Simulation summary

compound, theory, remark, computed Tauc gap [eV], refractive index at 633 nm
amorphous 51.7SiO2–33.3BaO–9.8Al2O3–5.2B2O3 (mol%), r2SCAN with HSE06's shift, a learned potential made the glass, 6.29, 1.610